{"compound": "B2 NiZn", "method": "r²SCAN+SOC", "orbital magnetic moment of nickel with spins along the a axis [Bohr magnetons]": 0.015}